DFT results

With HISS, we obtain for ordered MgTe0.25Se0.75 (space group Pm-3m) (under biaxial strain of +2% in the (111) plane) a min. optical phonon freq. at Γ (imag. as negative) of 56.08 cm⁻¹.